First-principles data

compound  symmetry  system  functional  remark  result
AlPd2La5  Fmmm  In on the Al site, 1-in-4 replacement  rev-vdW-DF2  doubtful: it includes the strain energy of another functional's geometry  energy of substitution -0.39 eV
Y3Rh2Sn  -  (101) film, about 10 Å thick (on the ordered crystal's own axes), with Ir for the outermost Rh  r²SCAN  -  mean density of states in a window of roughly ±0.2 eV centred on E_F 0.597 states/eV per atom
CoCaSb2  P4/nmm  -  r²SCAN  -  cell parameter a 4.331 angstrom; cell length c 10.01 angstrom; crystallographic density D_x 6.062 g/cm³; mean nearest-neighbor separation 2.835 angstrom; separation of the closest pair of atoms 2.507 angstrom
ordered Ta0.875Nb0.125C  R-3m  Cl on the C site (site 1 of 4), 12.5% Cl doping  PBEsol  -  mean density of states in a window of roughly ±0.4 eV centred on E_F 0.302 states/eV per atom